CHCCHCHCC adsorbed on the Ru (10-11) facet; r2SCAN+rVV10//rev-vdW-DF2 (remark: the same calculation in rev-vdW-DF2 missed its lab check); formation energy (against CH4(g) and H2(g)): 5.59 eV